At the DFT-PBEsol level, ScTiTaO6 in P42nm, #102 shows a lowest optical phonon at the zone centre (negative if imaginary) of 35.49 cm⁻¹, a mean electronic relative permittivity of 6.179, a long-wavelength refractive index (mean over directions) of 2.486 and a birefringence (extraordinary less ordinary index) of 0.141.

According to DFT-r2SCAN, the Mn2Fe5Co (100) surface in I4mm, #107 (5.9 Å slab) (remark: doubtful) has a surface energy of 2.17 J/m2.